Task: estimate the HSE06-D3//r2SCAN+rVV10 result for AlMe2Cl adsorbed on Ge(110) with one H on each top Ge atom (molecular adsorption, coverage 0.74 nm⁻²) (remark: not checked against measurements; counts from the monomer, though the vapour can be largely dimers).
Answer: adsorbate binding energy Eb (more negative = stronger binding) -0.67 eV

Task: estimate the ωB97M-V//ωB97X-D3(BJ) result for the gas-phase ion-pair formation e⁻ + TaF5(CO) → TaF4(CO)⁺ + F⁻ + e⁻ (remark: not checked against measurements).
Answer: Eth (thermochemical, 0 K) 9.91 eV

Q: What does rev-vdW-DF2//r2SCAN+rVV10 give for the reaction O(surface) + 2 HF(g) → 2 F(surface) + H2O(g) on initially bare monoclinic ZrO2(-111), after replacing 0.8 O per nm² by 2 F each (1.33 nm² cell) (remark: not checked against measurements)?
A: The mean reaction energy between zero coverage and this coverage is -2.36 eV.

Q: What does r2SCAN on HSE06 geometries give for the (P_Si–C_O) defect complex in quartz (SiO2) (space group No. 154) (charge 0, spin 1/2, about C1 symmetry, nucleus: O with 1 P at 1.57 Å and 1 Si at 1.64 Å, 2.65 Å from the atom with the most spin)?
A: The eQV_zz/h at the ¹⁷O nucleus is -7.01 MHz and the spin-up minus spin-down electron count in the atom's Voronoi cell is 0.040 electrons.

Task: estimate the HSE result for nitrogen vacancy near the interface of silicon (001) with Si2N2O (layer: amorphous Si2N2O, distance from interface 2: 4.6 Å, bonded atoms: 3 Si) (remark: one site in one model; shallow levels aren't counted).
Answer: thermodynamically stable charge state across the entire band gap of Si 1 e

Q: What does RPBE//rev-vdW-DF2 give for MoO(OH)N adsorbed on Mo/N-terminated β-Mo2N(001) (remark: the same calculation in rev-vdW-DF2 missed its lab check)?
A: The formation energy relative to Mo(s), NH3(g), H2O(g) and H2(g) is -1.10 eV.

Q: What does ωB97M-V//PBE0-D3(BJ) give for the gas-phase reaction Ti(C5Me5)(OiPr)3 → Ti(C5Me5)(OH)(OiPr)2 + propene (remark: not checked against measurements)?
A: The heat of reaction at 298 K (ΔH, negative if exothermic) is 74.9 kJ/mol, the ΔG (298 K, 1 bar) is 20 kJ/mol, the ΔG (500 K, 1 bar) is -21 kJ/mol and the ΔG (700 K, 1 bar) is -62 kJ/mol.

Task: estimate the LAK on r2SCAN geometries result for an O atom (neighbours Ga at 1.88 Å (which has 4 O), Zn at 2.09 Å (5 O), In at 2.21 Å (4 O), In at 2.36 Å (5 O); 3.15 Å from the defect) at an O vacancy (charge +1; the missing O was bonded to 2 In and 1 Zn; nearest metals In at 1.9 Å, In at 1.9 Å, Zn at 2.9 Å, Zn at 3.4 Å and Ga at 3.6 Å) in amorphous InGaZnO4 (remark: a learned potential made the glass; this form is never the stable one in HSE06).
Answer: l = 0 component of the spin population in the atom's PAW augmentation sphere 0.009 electrons and on-site p spin magnetisation within the PAW radius 0.091 electrons

Q: What does RPBE ΔSCF on r2SCAN+rVV10 geometries give for a surface W atom (bonded to 10 W, and to As of the adsorbate; 0.1 Å above the adsorbate-free surface's top heavy atom) beside reacted AsH3 (split into As (on W) and 3 × H (on W)) on bare W(110) (coverage 0.88 per nm²) (remark: its lab check passed, but had no case like this; other products may be lower)?
A: The tungsten 4f7/2 electron binding energy below the Fermi level after calibration against a single experimental peak is 31.25 eV and the ΔBE(W 4f7/2) vs. the substrate peak is -0.14 eV.

Task: estimate the RPBE//rev-vdW-DF2 result for Ti(C2H5)F3* → Ti(C2H4)F3* + H* on the Al-terminated Al3Ti(110) surface (remark: the barrier may be too low, as DFT didn't follow the whole path).
Answer: barrier height from the adsorbed reactant to the transition state 0.68 eV

Q: What does LC-ωPBE-D3(BJ)/SMD//B3LYP-D4 give for the reaction of the F⁻ anion with Si(GeH3)3–GeH3 (model compound for SiGe) that cleaves the Si–Ge linkage in water (microsolvated by 3 extra waters, 1 mol/L etchant, associative route) (remark: this method missed its lab check; ωB97M-V's barriers for Ge and SiGe are far above those from measured etch rates)?
A: The largest free energy barrier at 25 °C measured from the reactants or any preceding minimum is 125.3 kJ/mol and the log10 k (Eyring, per bond, k in s⁻¹, 25 °C, 1 M etchant) is -9.2.

Task: estimate the harmonic transition-state theory on rev-vdW-DF2 result for the reaction MoO2Cl2* + SiCl3* → MoO2Cl* + SiCl4* on Mo/Si-terminated tetragonal MoSi2(110) (remark: this method missed its lab check on barriers).
Answer: common logarithm of the rate constant of the forward reaction in s⁻¹ per site, at 200 °C and unit coverages 5.0, common logarithm of the rate constant of the forward reaction in s⁻¹ per site, at 300 °C and unit coverages 6.5, common logarithm of the rate constant of the forward reaction in s⁻¹ per site, at 400 °C and unit coverages 7.5 and log10 of the reverse rate constant in s⁻¹ at 300 °C, per site at unit coverages 10.0